Simulation summary

crystal, symmetry, system, theory, remark, result, measured
orthorhombic Mg4Zn4SeTe7, Pmm2, -, optPBE-vdW, -, mh* (harmonic average over directions) 0.312 m₀; formation energy referenced to the Pmm2 phases of Mg8SeTe7 and Zn8SeTe7 14.58 meV atom⁻¹, -
rhombohedral Li2PbMnCl6 (lithium lead manganese chloride), R-3, -, PBEsol, -, mh* (harmonic average over directions) 0.900 m₀; G_VRH 13.52 GPa; Young's modulus (Voigt–Reuss–Hill average) 35.10 GPa; elastic stiffness coefficient c11 46.72 GPa; elastic stiffness coefficient c12 16.94 GPa; elastic stiffness coefficient c13 20.49 GPa, -
monoclinic Cd3Zn2Se3TeS, Cm, -, r²SCAN, -, mh* (harmonic average over directions) 0.524 m₀; formation energy referenced to the Cm phases of Cd3Zn2Se3Te2 and Cd3Zn2Se3S2 12.62 meV atom⁻¹, -
Fr5Cl2I3, C2/m, -, SOGGA, doubtful, mh* (harmonic average over directions) 1.499 m₀, -
triclinic Mg2AsP7, P1, -, r²SCAN, -, mh* (harmonic average over directions) 0.379 m₀; median optical excitation energy 4.711 eV; formation energy referenced to the P21/c phases of MgP4 and MgAs4 11.64 meV atom⁻¹, -
monoclinic TaOI2, C2/m, "2D sheet, 1 layer", HSE06+D3, doubtful, mh* (harmonic average over directions) 1.353 m₀, -
CdHgTe2, P21/c, -, rVV10, -, mh* (harmonic average over directions) 0.229 m₀, -
rhombohedral LaBiPbSnO6, R3, -, OFR2, -, mh* (harmonic average over directions) 2.930 m₀, -
cubic intermetallic RbBaHgBi, F-43m, -, r²SCAN, -, mh* (harmonic average over directions) 0.406 m₀, -
monoclinic WMo4S4Se6, Cm, -, LDA, -, mh* (harmonic average over directions) 0.846 m₀, -
monoclinic K2PbSeTe, P21/m, -, PBEsol, -, mh* (harmonic average over directions) 0.619 m₀; G_VRH 5.95 GPa; Young's modulus (Voigt–Reuss–Hill average) 15.59 GPa; Poisson's ratio from the Hill-averaged bulk and shear moduli 0.309; longitudinal wave velocity of the polycrystalline aggregate 2.297 km s⁻¹, -
tetragonal NaAlSe2 (sodium aluminum selenide), I-42d, -, HSE06, -, mh* (harmonic average over directions) 0.616 m₀; max. Γ phonon freq. (computed cell) 382.0 1/cm, -
alpha-stannous sulfide, -, -, rev-vdW-DF2, -, mh* (harmonic average over directions) 0.275 m₀, "hole mass 0.95 m_e (orthorhombic, density-of-states)"
rhombohedral MgCd4S5 (magnesium cadmium sulfide), R3m, -, r²SCAN, -, mh* (harmonic average over directions) 0.456 m₀, -
hexagonal InGaS2 (indium gallium sulfide), P63mc, "2D sheet, 3 layers", vdW-DF-cx, -, mh* (harmonic average over directions) 4.133 m₀, -
monoclinic InGaSe2 (indium gallium selenide), C2/m, -, rev-vdW-DF2, -, mh* (harmonic average over directions) 0.128 m₀, -